Computed values

Off-center Cl_Y in yttrium silicide (YSi) (Cmcm) was studied in GGA-PBEsol (remark: not checked against measurements), where its relative formation energy of Cl (most stable site = 0) under extreme Y-rich conditions, at which a native defect forms at no energy cost equals 6.07 eV and its formation energy relative to the most stable Cl site, at the midpoint of the chemical potential range equals 2.48 eV. Within RPBE, an interstitial Cl atom (Cl_i) in intermetallic AuAl (P21/m) (with one Au atom displaced from its lattice site, β = 92°) (remark: not checked against measurements; a lower pair with a displaced host atom isn't counted; may depend on the cell's size) is found to have a relative formation energy of Cl (most stable site = 0) under extreme Au-rich conditions, at which a native defect forms at no energy cost of 0.93 eV, a relative formation energy of Cl (most stable site = 0) under extreme Al-rich conditions, at which a native defect forms at no energy cost of 1.79 eV and a formation energy relative to the most stable Cl site, at the midpoint of the chemical potential range of 1.36 eV. Within r²SCAN, interstitial Cl in PtSi (Pnma) (having pushed one Pt off its site) (remark: not checked against measurements; the crystal distorts easily, so it may depend on the cell; may depend on the cell's size) is found to have a relative formation energy of Cl (most stable site = 0) under extreme Pt-rich conditions, at which a native defect forms at no energy cost of 2.76 eV, a relative formation energy of Cl (most stable site = 0) under extreme Si-rich conditions, at which a native defect forms at no energy cost of 2.36 eV and a formation energy relative to the most stable Cl site, at the midpoint of the chemical potential range of 2.48 eV.